First-principles data

Within ensemble Monte Carlo (on r2SCAN's valleys corrected by HSE06), Cu2ZnIn2S5 in Cm, no. 8 is found to have a (v_peak − vd(2E_peak))/v_peak for electrons of 26 %, a peak electron drift velocity of 1.80 10⁷ cm/s, a field required for 90% of maximum electron velocity of 21 kV/cm, a Monte Carlo electron mobility along the field of 1200 cm²/Vs, an electric field at peak electron drift velocity of 30 kV/cm and an average energy per electron in an electric field of 100 kV/cm of 0.748 eV.
Mg2HgCdSe4 in I-42m was studied in ensemble Monte Carlo (on r2SCAN's valleys corrected by HSE06), where its (v_peak − vd(2E_peak))/v_peak for electrons equals 28 %, its peak electron drift velocity equals 1.67 10⁷ cm/s, its field required for 90% of maximum electron velocity equals 35 kV/cm, its Monte Carlo electron mobility along the field equals 470 cm²/Vs, its electric field at peak electron drift velocity equals 46 kV/cm and its average energy per electron in an electric field of 100 kV/cm equals 0.851 eV.
Within ensemble Monte Carlo (on r2SCAN's valleys corrected by HSE06), CdZn4Se4S in Imm2, no. 44 is found to have a (v_peak − vd(2E_peak))/v_peak for electrons of 35 %, a peak electron drift velocity of 1.90 10⁷ cm/s, a field required for 90% of maximum electron velocity of 27 kV/cm, a Monte Carlo electron mobility along the field of 790 cm²/Vs, an electric field at peak electron drift velocity of 34 kV/cm and an average energy per electron in an electric field of 100 kV/cm of 1.235 eV.
defect chalcopyrite ZnGa2Te4 in I-4 was studied in ensemble Monte Carlo (on r2SCAN's valleys corrected by HSE06), where its (v_peak − vd(2E_peak))/v_peak for electrons equals 14 %, its peak electron drift velocity equals 0.52 10⁷ cm/s, its field required for 90% of maximum electron velocity equals 43 kV/cm, its Monte Carlo electron mobility along the field equals 180 cm²/Vs, its average energy per electron in an electric field of 20 kV/cm equals 0.063 eV and its transient electron drift velocity averaged over the initial 50 nm at 20 kV/cm equals 0.28 10⁷ cm/s.
Within ensemble Monte Carlo (on r2SCAN's valleys corrected by HSE06), TiSn2O6 in P42/mnm, no. 136 is found to have a (v_peak − vd(2E_peak))/v_peak for electrons of 20 %, a peak electron drift velocity of 1.501 10⁷ cm/s, a field required for 90% of maximum electron velocity of 590 kV/cm, a Monte Carlo electron mobility along the field of 110 cm²/Vs, an electric field at peak electron drift velocity of 1000 kV/cm and an average energy per electron in an electric field of 100 kV/cm of 0.050 eV.
AgZn2GaSe4 in I-42m, no. 121 was studied in ensemble Monte Carlo (on r2SCAN's valleys corrected by HSE06), where its (v_peak − vd(2E_peak))/v_peak for electrons equals 36 %, its peak electron drift velocity equals 1.84 10⁷ cm/s, its field required for 90% of maximum electron velocity equals 17 kV/cm, its Monte Carlo electron mobility along the field equals 1100 cm²/Vs, its electric field at peak electron drift velocity equals 23 kV/cm and its average energy per electron in an electric field of 100 kV/cm equals 1.094 eV.
Within ensemble Monte Carlo (on r2SCAN's valleys corrected by HSE06), Cd2Ge2AsP3 in C2, no. 5 is found to have a (v_peak − vd(2E_peak))/v_peak for electrons of 30 %, a peak electron drift velocity of 2.00 10⁷ cm/s, a transient electron drift velocity averaged over the initial 50 nm at 100 kV/cm of 4.27 10⁷ cm/s and a v_drift (electrons, F = 100 kV/cm) of 0.67 10⁷ cm/s.
LuCuO2 in R-3m was studied in ensemble Monte Carlo (on r2SCAN's valleys corrected by HSE06) (remark: with imaginary phonons left out), where its (v_peak − vd(2E_peak))/v_peak for electrons equals 7 %, its peak electron drift velocity equals 0.92 10⁷ cm/s, its field required for 90% of maximum electron velocity equals 250 kV/cm, its Monte Carlo electron mobility along the field equals 75 cm²/Vs, its average energy per electron in an electric field of 300 kV/cm equals 0.112 eV and its transient electron drift velocity averaged over the initial 50 nm at 300 kV/cm equals 0.885 10⁷ cm/s.
Within ensemble Monte Carlo (on r2SCAN's valleys corrected by HSE06), BaCuScSe3 in Cmcm is found to have a (v_peak − vd(2E_peak))/v_peak for electrons of 30 %, a peak electron drift velocity of 0.91 10⁷ cm/s, a field required for 90% of maximum electron velocity of 110 kV/cm, a Monte Carlo electron mobility along the field of 85 cm²/Vs, an electric field at peak electron drift velocity of 150 kV/cm and an average energy per electron in an electric field of 100 kV/cm of 0.103 eV.
InSiTe3 in P-31m, no. 162 was studied in ensemble Monte Carlo (on r2SCAN's valleys corrected by HSE06) (remark: with couplings borrowed from higher states), where its (v_peak − vd(2E_peak))/v_peak for electrons equals 15 %, its peak electron drift velocity equals 0.52 10⁷ cm/s, its field required for 90% of maximum electron velocity equals 50 kV/cm, its Monte Carlo electron mobility along the field equals 120 cm²/Vs, its average energy per electron in an electric field of 100 kV/cm equals 0.214 eV and its transient electron drift velocity averaged over the initial 50 nm at 100 kV/cm equals 0.67 10⁷ cm/s.
Within ensemble Monte Carlo (on r2SCAN's valleys corrected by HSE06), BaSr2MgSi2O8 in P-3m1, no. 164 is found to have a (v_peak − vd(2E_peak))/v_peak for electrons of 38 %, a peak electron drift velocity of 1.50 10⁷ cm/s, a field required for 90% of maximum electron velocity of 450 kV/cm, a Monte Carlo electron mobility along the field of 52 cm²/Vs, an electric field at peak electron drift velocity of 590 kV/cm and an average energy per electron in an electric field of 300 kV/cm of 0.068 eV.
Within ensemble Monte Carlo (on r2SCAN's valleys corrected by HSE06), AgZn2GaS4 in I-42m, no. 121 is found to have a (v_peak − vd(2E_peak))/v_peak for electrons of 35 %, a peak electron drift velocity of 1.90 10⁷ cm/s, a field required for 90% of maximum electron velocity of 47 kV/cm, a Monte Carlo electron mobility along the field of 570 cm²/Vs, an electric field at peak electron drift velocity of 62 kV/cm and an average energy per electron in an electric field of 20 kV/cm of 0.052 eV.
Within ensemble Monte Carlo (on r2SCAN's valleys corrected by HSE06), MgAl2S4 in R-3m is found to have a (v_peak − vd(2E_peak))/v_peak for electrons of 14 %, a peak electron drift velocity of 1.452 10⁷ cm/s, a field required for 90% of maximum electron velocity of 370 kV/cm, a Monte Carlo electron mobility along the field of 80 cm²/Vs, an average energy per electron in an electric field of 100 kV/cm of 0.047 eV and a transient electron drift velocity averaged over the initial 50 nm at 100 kV/cm of 0.59 10⁷ cm/s.
Within ensemble Monte Carlo (on r2SCAN's valleys corrected by HSE06), Zn2TeSe in P-4m2, no. 115 is found to have a (v_peak − vd(2E_peak))/v_peak for electrons of 26 %, a peak electron drift velocity of 1.52 10⁷ cm/s, a field required for 90% of maximum electron velocity of 18 kV/cm, a Monte Carlo electron mobility along the field of 940 cm²/Vs, an electric field at peak electron drift velocity of 24 kV/cm and an average energy per electron in an electric field of 100 kV/cm of 0.964 eV.
Within ensemble Monte Carlo (on r2SCAN's valleys corrected by HSE06), BaYCuSe3 in Cmcm is found to have a (v_peak − vd(2E_peak))/v_peak for electrons of 29 %, a peak electron drift velocity of 0.95 10⁷ cm/s, a field required for 90% of maximum electron velocity of 94 kV/cm, a Monte Carlo electron mobility along the field of 91 cm²/Vs, an electric field at peak electron drift velocity of 120 kV/cm and an average energy per electron in an electric field of 100 kV/cm of 0.254 eV.
Ca3Ga2N4 in C2/c, no. 15 was studied in ensemble Monte Carlo (on r2SCAN's valleys corrected by HSE06), where its (v_peak − vd(2E_peak))/v_peak for electrons equals 38 %, its peak electron drift velocity equals 1.90 10⁷ cm/s, its field required for 90% of maximum electron velocity equals 140 kV/cm, its Monte Carlo electron mobility along the field equals 300 cm²/Vs, its electric field at peak electron drift velocity equals 200 kV/cm and its average energy per electron in an electric field of 300 kV/cm equals 0.408 eV.
SbAsTe3 in C2/m was studied in ensemble Monte Carlo (on r2SCAN's valleys corrected by HSE06), where its (v_peak − vd(2E_peak))/v_peak for electrons equals 11 %, its peak electron drift velocity equals 0.62 10⁷ cm/s, its field required for 90% of maximum electron velocity equals 16 kV/cm, its Monte Carlo electron mobility along the field equals 510 cm²/Vs, its average energy per electron in an electric field of 100 kV/cm equals 0.253 eV and its transient electron drift velocity averaged over the initial 50 nm at 100 kV/cm equals 0.73 10⁷ cm/s.
GaSnS3 in P-31m was studied in ensemble Monte Carlo (on r2SCAN's valleys corrected by HSE06) (remark: with the atoms held under strain), where its (v_peak − vd(2E_peak))/v_peak for electrons equals 31 %, its peak electron drift velocity equals 1.498 10⁷ cm/s, its field required for 90% of maximum electron velocity equals 29 kV/cm, its Monte Carlo electron mobility along the field equals 600 cm²/Vs, its electric field at peak electron drift velocity equals 39 kV/cm and its average energy per electron in an electric field of 100 kV/cm equals 0.404 eV.
Within ensemble Monte Carlo (on r2SCAN's valleys corrected by HSE06), BeCdSi2P4 in I-4 is found to have a (v_peak − vd(2E_peak))/v_peak for electrons of 8 %, a peak electron drift velocity of 1.021 10⁷ cm/s, a field required for 90% of maximum electron velocity of 51 kV/cm, a Monte Carlo electron mobility along the field of 510 cm²/Vs, an average energy per electron in an electric field of 100 kV/cm of 0.134 eV and a transient electron drift velocity averaged over the initial 50 nm at 100 kV/cm of 1.08 10⁷ cm/s.
CaIn2P2 in P63/mmc was studied in ensemble Monte Carlo (on r2SCAN's valleys corrected by HSE06), where its (v_peak − vd(2E_peak))/v_peak for electrons equals 19 %, its peak electron drift velocity equals 1.08 10⁷ cm/s, its field required for 90% of maximum electron velocity equals 30 kV/cm, its Monte Carlo electron mobility along the field equals 540 cm²/Vs, its average energy per electron in an electric field of 100 kV/cm equals 0.186 eV and its transient electron drift velocity averaged over the initial 50 nm at 100 kV/cm equals 1.07 10⁷ cm/s.
Within ensemble Monte Carlo (on r2SCAN's valleys corrected by HSE06), In2Te2Se in Cc is found to have a (v_peak − vd(2E_peak))/v_peak for electrons of 21 %, a peak electron drift velocity of 0.93 10⁷ cm/s, a field required for 90% of maximum electron velocity of 15 kV/cm, a Monte Carlo electron mobility along the field of 610 cm²/Vs, an electric field at peak electron drift velocity of 21 kV/cm and an average energy per electron in an electric field of 100 kV/cm of 0.442 eV.
Within ensemble Monte Carlo (on r2SCAN's valleys corrected by HSE06), Ag2MgSiS4 in I-42m is found to have a (v_peak − vd(2E_peak))/v_peak for electrons of 31 %, a peak electron drift velocity of 1.77 10⁷ cm/s, a field required for 90% of maximum electron velocity of 68 kV/cm, a Monte Carlo electron mobility along the field of 390 cm²/Vs, an electric field at peak electron drift velocity of 92 kV/cm and an average energy per electron in an electric field of 100 kV/cm of 0.336 eV.
GaAlP2 in P-4m2, no. 115 was studied in ensemble Monte Carlo (on r2SCAN's valleys corrected by HSE06), where its (v_peak − vd(2E_peak))/v_peak for electrons equals 14 %, its peak electron drift velocity equals 1.30 10⁷ cm/s, its field required for 90% of maximum electron velocity equals 79 kV/cm, its Monte Carlo electron mobility along the field equals 380 cm²/Vs, its average energy per electron in an electric field of 100 kV/cm equals 0.167 eV and its transient electron drift velocity averaged over the initial 50 nm at 100 kV/cm equals 1.28 10⁷ cm/s.
ZnAlSbTe in R3m, no. 160 was studied in ensemble Monte Carlo (on r2SCAN's valleys corrected by HSE06), where its (v_peak − vd(2E_peak))/v_peak for electrons equals 8 %, its peak electron drift velocity equals 0.65 10⁷ cm/s, its field required for 90% of maximum electron velocity equals 6.8 kV/cm, its Monte Carlo electron mobility along the field equals 1300 cm²/Vs, its average energy per electron in an electric field of 100 kV/cm equals 0.293 eV and its transient electron drift velocity averaged over the initial 50 nm at 100 kV/cm equals 1.17 10⁷ cm/s.
Within ensemble Monte Carlo (on r2SCAN's valleys corrected by HSE06), spinel Y2MgTe4 is found to have a (v_peak − vd(2E_peak))/v_peak for electrons of 26 %, a peak electron drift velocity of 1.09 10⁷ cm/s, a field required for 90% of maximum electron velocity of 64 kV/cm, a Monte Carlo electron mobility along the field of 170 cm²/Vs, an electric field at peak electron drift velocity of 84 kV/cm and an average energy per electron in an electric field of 100 kV/cm of 0.478 eV.
Within ensemble Monte Carlo (on r2SCAN's valleys corrected by HSE06), ZnGeAsP in I212121, no. 24 is found to have a (v_peak − vd(2E_peak))/v_peak for electrons of 4 %, a peak electron drift velocity of 0.784 10⁷ cm/s, a field required for 90% of maximum electron velocity of 14 kV/cm, a Monte Carlo electron mobility along the field of 1300 cm²/Vs, an average energy per electron in an electric field of 100 kV/cm of 0.232 eV and a transient electron drift velocity averaged over the initial 50 nm at 100 kV/cm of 0.89 10⁷ cm/s.